First-principles data

Mg4VN4 [P-43m] was studied in LDA (remark: doubtful: it includes the strain energy of another functional's geometry), where its E_form equals -0.59 eV/atom.
Within PET-OMat-S (machine-learned potential), Hf2TiVMo8 [P-4m2] is found to have an E_form of 0.01 eV/atom.
Ca6SeTeS4 [C2] was studied in HSE06, where its E_form equals -2.17 eV/atom.
Al4N2AsP [Cc] was studied in PBEsol, where its E_form equals -0.71 eV/atom.